compound, space group, system, method, remark, result
PdAu2In, P3m1, -1.5% uniaxial strain along [11-20], WC, -, computed bandgap energy 0.00 eV
ZnInPTe, R3m, -, N12, -, average volume per atom 26.5 Å3/atom
BaMgAg2As2O8, P-3, -, MACE-MPA-0 (machine-learned potential), -, average volume per atom 14.3 Å3/atom
SrLa2Ni3Ag3, P-62m, -, r2SCAN, -, average volume per atom 22.4 Å3/atom
TaRuCoGa, F-43m, "+2% biaxial strain in the (111) plane, other dimensions held", r2SCAN, -, net magnetization 0.25 μB/atom
Mg4Hf4Cu3AgAu4, P-43m, on the lattice of Mg4Hf4Cu3AgZn4, rMS-RPBEl, doubtful, average DOS within approximately ±0.4 eV of the Fermi level 0.430 states/eV per atom
BeCdGeO4, I-4, -, PBEsol, -, average volume per atom 12.0 Å3/atom
Mn2Au4Ag3, C2/m, -, r2SCAN, -, ΔEf -0.17 eV per atom